DFT results

Task: estimate the SevenNet-0+D3(BJ) (machine-learned potential) result for CsNaF2 in R-3m.
Answer: bulk modulus 31 GPa

Q: What does PBE0@PBE give for cubic BiHfSrKO6 in F-43m ((111) plane strained biaxially by +1.5%)?
A: The calculated smallest direct gap is 3.397 eV.